Q: What does LDA give for Ga3AlB2N6 (space group No. 8)?
A: The effective mass of electrons is 0.40 m_e.

Q: What does MACE-MPA-0 (machine-learned potential) give for Ca3TiO5 (space group I4/mcm)?
A: The volume per atom is 14 Å3/atom.

Q: What does LDA give for Mg3P (space group No. 221)?
A: The volume per atom is 18 Å3/atom.

Task: estimate the r²SCAN result for SnTiO3 (space group No. 74) (remark: doubtful).
Answer: harmonic average of the effective mass of holes over crystal directions 0.383 m_e

Q: What does MACE-MPA-0 (machine-learned potential) give for HfAg5Sn2 (space group No. 25)?
A: The frequency of the lowest Γ-point optical mode (negative values denote imaginary frequencies) is 41.86 cm^-1.

Q: What does MACE-MPA-0 (machine-learned potential) give for CuInSe2 (space group R3m) (-2.25% biaxial strain in the (10-10) plane, other dimensions held)?
A: The strain energy is 9.282 meV atom⁻¹ and the direction-averaged in-plane stress σip (positive for tension) is -2.766 GPa.

Q: What does PBE give for NiAs-type BiNi (space group No. 194)?
A: The in-plane ρ0 × λ (⊥ c) is 8.081 10⁻¹⁶ Ω m² and the c-axis resistivity scaling figure of merit (ρ0λ) is 11.07 10⁻¹⁶ Ω m².

Task: estimate the PET-OMat-S (machine-learned potential) result for ZrNbN2 (space group No. 74) (+0.5% uniaxial strain along [100]).
Answer: strain energy 0.192 meV atom⁻¹ and tension-positive uniaxial stress 1.076 GPa

Task: estimate the PBEsol result for TiNbSiGe (space group Pmmm) (+3% uniaxial strain along [001]).
Answer: lattice constant a 3.513 Å, unit-cell parameter b 4.569 Å, lattice parameter c 7.760 Å, density 6.438 g cm⁻³, ⟨dNN⟩ 2.599 Å and shortest Ge–neighbor distance in the first coordination shell 2.575 Å

Task: estimate the GFN1-xTB (tight binding) result for an atomically thin sheet of Mo2SeS3.
Answer: calculated energy band gap 1.3 eV

Task: estimate the PBEsol result for TiVCN (space group No. 123) (on the lattice of TiNbCN).
Answer: frequency of the lowest Γ-point optical mode (negative values denote imaginary frequencies) 206.1 cm^-1

Task: estimate the PET-OMAD-S (machine-learned potential) result for ZrMoO4F2 (space group Pmmm).
Answer: volume per atom 16 Å3/atom

Q: What does SCAN give for PbVO3 (space group No. 99) (spins alternating (110) planes)?
A: The magnetic moment is 0.0 μB/atom.

Task: estimate the PET-OMat-S+D3(BJ) (machine-learned potential) result for In5GaP6 (space group No. 115) (-1% uniaxial strain along [001]).
Answer: strain energy 0.464 meV atom⁻¹ and tension-positive uniaxial stress -0.584 GPa

Q: What does PBEsol give for TiGaAl (space group No. 109) (+2% uniaxial strain along [001])?
A: The volume per atom is 15 Å3/atom.

Task: estimate the PBE result for Mg4ZnO5 (space group I4/m).
Answer: effective mass of electrons 0.32 m_e

Task: estimate the PET-MAD-S 1.6 (machine-learned potential) result for barium indium niobate (Ba2InNbO6) (space group No. 123).
Answer: volume per atom 14 Å3/atom

Q: What does PBEsol give for PbSiC2 (space group No. 156)?
A: The calculated energy band gap is 0.2 eV.

Task: estimate the PBE+D3(BJ) result for WReSe4 (space group P-6m2) (at 0.5 GPa).
Answer: magnetic moment 0.0 μB/atom

Q: What does PBEsol give for rutile-type zirconium(IV) oxide (+0.5% biaxial strain in the (001) plane)?
A: The lattice strain perpendicular to the (001) planes is -0.321 %.

Task: estimate the MACE-MPA-0 (machine-learned potential) result for InGaNAs (space group No. 6) (+0.5% biaxial strain in the (001) plane).
Answer: volume per atom 20 Å3/atom

Task: estimate the PBE result for SrSnTi2O6 (space group Fm-3m).
Answer: volume per atom 12 Å3/atom

Q: What does PBEsol give for In5GaN6 (space group No. 156) (+3% biaxial strain in the (0001) plane)?
A: The volume per atom is 15 Å3/atom.

Q: What does PET-OMat-S+D3(BJ) (machine-learned potential) give for an atomically thin sheet of HfZrS2Se2?
A: The frequency of the lowest Γ-point optical mode (negative values denote imaginary frequencies) is 51.90 cm^-1.